harmonic transition-state theory on r²SCAN+rVV10//rev-vdW-DF2 predicts that the dissociation of adsorbed CH₂CNC into adsorbed CH₂C and CN on the Al-terminated RuAl(100) surface (remark: the same calculation in rev-vdW-DF2 missed its lab check on barriers) has a log₁₀ of the forward rate constant kf (s⁻¹) at 200 °C of 0.7, a log₁₀ of the forward rate constant kf (s⁻¹) at 300 °C of 2.6, a log₁₀ of the forward rate constant kf (s⁻¹) at 400 °C of 4.0 and a log10 kb (s⁻¹ per site, unit coverages) at 300 °C of -0.6.
harmonic transition-state theory on optB88-vdW//rev-vdW-DF2 predicts that the reaction Mo(CH2CHCH2)Cp(CO)2* → Mo(cyclo[CCHCHCHCH])(CH2CHCH2)(CO)2* + H* on Mo(110) precovered with 4.6 H per nm² (slab cell with a surface area of 1.75 nm²) (remark: the same calculation in rev-vdW-DF2 missed its lab check on clean surfaces' barriers; a bond is so stretched that an adsorbate may be little more than its pieces; an adsorbed state may be short-lived; the barrier may be far too high, as the path may not begin at the reactant's lowest pose; may be too fast, as any rise to the separated fragments isn't counted) has a log₁₀ of the forward rate constant kf (s⁻¹) at 200 °C of 1.6, a log₁₀ of the forward rate constant kf (s⁻¹) at 300 °C of 3.5 and a log₁₀ of the forward rate constant kf (s⁻¹) at 400 °C of 4.8.
harmonic transition-state theory on optB88-vdW//rev-vdW-DF2 gives the reaction Ru(hfac)* → Ru* + hfac* on Ru(0001) (hfac: hexafluoroacetylacetonate) (remark: the same calculation in rev-vdW-DF2 missed its lab check on barriers; an earlier saddle may be higher) a log₁₀ of the forward rate constant kf (s⁻¹) at 200 °C of 10.5, a log₁₀ of the forward rate constant kf (s⁻¹) at 300 °C of 10.9, a log₁₀ of the forward rate constant kf (s⁻¹) at 400 °C of 11.2 and a log10 kb (s⁻¹ per site, unit coverages) at 300 °C of 9.6.
harmonic transition-state theory on RPBE//rev-vdW-DF2 gives fluorine transfer from adsorbed SiClF to the Si-terminated (101̄1) surface of hexagonal MoSi₂ to form adsorbed SiCl a log₁₀ of the forward rate constant kf (s⁻¹) at 200 °C of 8.2, a log₁₀ of the forward rate constant kf (s⁻¹) at 300 °C of 8.9, a log₁₀ of the forward rate constant kf (s⁻¹) at 400 °C of 9.4 and a log10 kb (s⁻¹ per site, unit coverages) at 300 °C of 8.0.
harmonic transition-state theory on r²SCAN+rVV10//rev-vdW-DF2 predicts that the reaction Ir(acac)(CO)2* → Ir(acac)(CO)* + CO* on Ir(111) (acac: acetylacetonate) (remark: the same calculation in rev-vdW-DF2 missed its lab check on barriers) has a log₁₀ of the forward rate constant kf (s⁻¹) at 200 °C of 8.3, a log₁₀ of the forward rate constant kf (s⁻¹) at 300 °C of 8.9, a log₁₀ of the forward rate constant kf (s⁻¹) at 400 °C of 9.4, a log10 kb (s⁻¹ per site, unit coverages) at 300 °C of 7.6 and a log10 of the reactive sticking probability at 300 °C of 0.0.
harmonic transition-state theory on r²SCAN+rVV10//rev-vdW-DF2 gives the reaction CH3N* → CH3* + N* on Co(0001) (remark: the same calculation in rev-vdW-DF2 missed its lab check on barriers) a log₁₀ of the forward rate constant kf (s⁻¹) at 200 °C of -5.1, a log₁₀ of the forward rate constant kf (s⁻¹) at 300 °C of -1.9, a log₁₀ of the forward rate constant kf (s⁻¹) at 400 °C of 0.4 and a log10 kb (s⁻¹ per site, unit coverages) at 300 °C of 0.0.
harmonic transition-state theory on r²SCAN+rVV10//rev-vdW-DF2 gives SiBrI₃(ads) → SiI₃(ads) + Br(ads) on Si-terminated tetragonal WSi₂(112) (remark: the same calculation in rev-vdW-DF2 missed its lab check on barriers; an adsorbate has partly split; the barrier may be far too high, as the path may not begin at the reactant's lowest pose; the saddle is mainly another motion than the bond's breaking; further bonds break past the saddle) a log₁₀ of the forward rate constant kf (s⁻¹) at 200 °C of 1.2, a log₁₀ of the forward rate constant kf (s⁻¹) at 300 °C of 3.1 and a log₁₀ of the forward rate constant kf (s⁻¹) at 400 °C of 4.5.
harmonic transition-state theory on r²SCAN+rVV10//rev-vdW-DF2 predicts that the reaction Co(acac)3* + H* → Co(acac)2* + Hacac* on Si-terminated CoSi2(111) (Hacac: acetylacetone (enol), acac: acetylacetonate) (remark: the same calculation in rev-vdW-DF2 missed its lab check on barriers; the path may rise further; only an estimate, as no saddle converged) has a lg(kf/s⁻¹) at 200 °C, site-normalised, unit coverages of 2.2, a lg(kf/s⁻¹) at 300 °C, site-normalised, unit coverages of 4.4, a lg(kf/s⁻¹) at 400 °C, site-normalised, unit coverages of 5.9 and a log10 kb (s⁻¹ per site, unit coverages) at 300 °C of -1.2.
harmonic transition-state theory on RPBE//rev-vdW-DF2 gives the dissociation of adsorbed C₂H₆ into adsorbed C₂H₅ and H on the Al/Rh-terminated RhAl(110) surface (remark: the reactant is unbound in this method, so this means little) a log₁₀ of the forward rate constant kf (s⁻¹) at 200 °C of 2.2, a log₁₀ of the forward rate constant kf (s⁻¹) at 300 °C of 3.9 and a log₁₀ of the forward rate constant kf (s⁻¹) at 400 °C of 5.1.
harmonic transition-state theory on rev-vdW-DF2 gives the surface step BHOC(CF₃)(CHC(CF₃)(O))* → BOC(CF₃)(CHC(CF₃)(O))* + H* on the Rh(211) surface (remark: this method missed its lab check on barriers) a log₁₀ of the forward rate constant kf (s⁻¹) at 200 °C of 12.0, a log₁₀ of the forward rate constant kf (s⁻¹) at 300 °C of 12.2, a log₁₀ of the forward rate constant kf (s⁻¹) at 400 °C of 12.4 and a log10 kb (s⁻¹ per site, unit coverages) at 300 °C of 5.6.
harmonic transition-state theory on optB88-vdW//rev-vdW-DF2 predicts that cleavage of bromine from surface-bound SiBr₂N(CH₃)₂, with SiBrN(CH₃)₂ and Br both staying adsorbed, on NbSi₂(101̄2) terminated by silicon (remark: the same calculation in rev-vdW-DF2 missed its lab check on barriers) has a log₁₀ of the forward rate constant kf (s⁻¹) at 200 °C of 9.0, a log₁₀ of the forward rate constant kf (s⁻¹) at 300 °C of 9.7, a log₁₀ of the forward rate constant kf (s⁻¹) at 400 °C of 10.2 and a log10 kb (s⁻¹ per site, unit coverages) at 300 °C of 5.8.
harmonic transition-state theory on RPBE//rev-vdW-DF2 predicts that the reaction O2* → 2 O* on Ru/Si-terminated CsCl-type RuSi(110) (remark: it probably has a faster way to split; no saddle was found on the path) has a log₁₀ of the forward rate constant kf (s⁻¹) at 200 °C of 12.9, a log₁₀ of the forward rate constant kf (s⁻¹) at 300 °C of 13.0, a log₁₀ of the forward rate constant kf (s⁻¹) at 400 °C of 13.1, a log10 kb (s⁻¹ per site, unit coverages) at 300 °C of -16.3 and a log10 of the reactive sticking probability at 300 °C of 0.0.
harmonic transition-state theory on rev-vdW-DF2 predicts that Al(CH₃CH(CH₂)CH₃)2(Cp)* → Al(CH₃CH(CH₂)CH₃)2* + (Cp)* on the Al/Sc-terminated Al₃Sc(111) surface (remark: this method missed its lab check on barriers) has a log₁₀ of the forward rate constant kf (s⁻¹) at 200 °C of 12.5, a log₁₀ of the forward rate constant kf (s⁻¹) at 300 °C of 12.6, a log₁₀ of the forward rate constant kf (s⁻¹) at 400 °C of 12.6, a log10 kb (s⁻¹ per site, unit coverages) at 300 °C of 1.8 and a log10 of the reactive sticking probability at 300 °C of 0.0.
harmonic transition-state theory on r²SCAN+rVV10//rev-vdW-DF2 gives the reaction HCl* → Cl* + H* on Si-terminated PtSi(011) (axes b < a < c) (remark: the same calculation in rev-vdW-DF2 missed its lab check on barriers) a log₁₀ of the forward rate constant kf (s⁻¹) at 200 °C of 11.0, a log₁₀ of the forward rate constant kf (s⁻¹) at 300 °C of 11.1, a log₁₀ of the forward rate constant kf (s⁻¹) at 400 °C of 11.2, a log10 kb (s⁻¹ per site, unit coverages) at 300 °C of -7.4 and a log10 of the reactive sticking probability at 300 °C of -0.9.
harmonic transition-state theory on rev-vdW-DF2 gives the elementary step AlH(CH₃)Cl* + * → Al(CH₃)Cl* + H* on θ-CuAl₂(001) with Al termination (remark: this method missed its lab check on barriers) a log₁₀ of the forward rate constant kf (s⁻¹) at 200 °C of 8.0, a log₁₀ of the forward rate constant kf (s⁻¹) at 300 °C of 8.9, a log₁₀ of the forward rate constant kf (s⁻¹) at 400 °C of 9.6, a log10 kb (s⁻¹ per site, unit coverages) at 300 °C of 10.5 and a log10 of the reactive sticking probability at 300 °C of 0.0.
harmonic transition-state theory on r²SCAN+rVV10//rev-vdW-DF2 gives the surface step Cu(C₂H₅)* + H* → Cu* + C₂H₆* on a Cu(111) surface (remark: the same calculation in rev-vdW-DF2 missed its lab check on barriers; the saddle is only one stage's, and another may be higher; DFT didn't follow the whole path) a lg(kf/s⁻¹) at 200 °C, site-normalised, unit coverages of 5.2, a lg(kf/s⁻¹) at 300 °C, site-normalised, unit coverages of 6.6, a lg(kf/s⁻¹) at 400 °C, site-normalised, unit coverages of 7.6 and a log10 kb (s⁻¹ per site, unit coverages) at 300 °C of 2.6.